First-principles data

| compound | symmetry | functional | remark | SrCuO2–BaCuO2 mixing energy (P4/mmm endmembers as reference) [meV per atom] |
|---|---|---|---|---|
| Ba2 Cu3 O6 Sr1 | C2/m, #12 | LDA | doubtful: it includes the strain energy of another functional's geometry | 10.72 |